Calculated properties

Calculations on an O atom (bonded to 3 In; 2.70 Å from the defect) at an O vacancy (charge +2; the missing O was bonded to 2 In and 1 Ga; nearest metals In at 2.5 Å, Ga at 3.0 Å, In at 3.0 Å, Zn at 3.1 Å and In at 3.3 Å) in underdense amorphous InGaZnO4 of density 5.53 g/cm³ with LAK on r2SCAN geometries (remark: such values missed their lab check; a learned potential made the glass) yield a NQCC C_Q for ¹⁷O of 5.65 MHz.
Calculations on F-adsorbed InP(110) (θ = 4.1 F/nm², initially adsorbate-free surface) (1.47 nm² surface cell) with rev-vdW-DF2//r2SCAN+rVV10 (remark: a rebuilt layer, which a real surface needn't reach; r2SCAN+rVV10 missed its lab check on level shifts) yield a shift of the vacuum level from the unmodified surface, relative to the potential deep in the slab of 0.09 eV.
With DD-PBE0, we obtain for the N_O defect in a-Ga-Zn-O (Ga/Zn = 1/5) (O site originally coordinated by Ga (1.87 Å) and three Zn (2.02, 2.03 and 2.12 Å)) (remark: a learned potential made the glass; not checked against measurements, and a related check on crystals missed; one site in one model) a transition level ε(+/-) measured down from the CBM of 1.65 eV and a transition level ε(+/-) measured from the VBM of 1.94 eV.
With r2SCAN+rVV10, we obtain for N2 adsorbed on the fluorinated α-Al2O3(0001) surface with a bridging F density of 15.3 nm⁻² (molecularly adsorbed at 0.73 per nm²) a Bader net charge on the adsorbed molecule or its fragments of 0.00 e and a vacuum-level change caused by the adsorbate of 0.00 eV.